r²SCAN+U run on CuMn2F6 (P-1) finished: net magnetic moment = 0.44 μB/atom
r²SCAN+rVV10 run on rhombohedral perovskite CuLaO3 finished: net magnetic moment = 0.00 μB/atom